DFT results

According to HSE06 on r²SCAN geometries, an In atom (neighbours O at 2.08, 2.09, 2.10, 2.11 and 2.23 Å; nearest metal Zn at 3.12 Å; 4.37 Å from the defect) at an O vacancy holding one H (charge 0; as H on metal; the missing O was bonded to 3 In and 1 Ga; nearest metals Ga at 1.9 Å, In at 2.6 Å, In at 2.6 Å, In at 3.2 Å and Ga at 3.2 Å) in amorphous InGaZnO4 of low density (5.53 g/cm³) (remark: a learned potential made the glass; this form is never the stable one in HSE06) has an atomic s spin population ρs in the PAW sphere of 0.001 electrons, an α minus β p-electron population in the atom's PAW sphere of 0.001 electrons and a local d spin magnetization in the PAW sphere of 0.001 electrons.